Simulation summary

Q: What does r²SCAN give for KNaNbOF5 (space group Pna21)?
A: The maximum electromechanical coupling coefficient k_t² is 1.1 %, the highest longitudinal piezoelectric charge constant is 5.6 pC/N, the maximum longitudinal piezoelectric stress coefficient is 0.15 C m⁻², the maximum effective transverse piezoelectric coefficient e31,f is 0.15 C m⁻², the highest longitudinal piezoelectric g constant is 108.4 mV m/N and the maximum energy harvesting figure of merit e31,f²/ε is 0.4 GPa.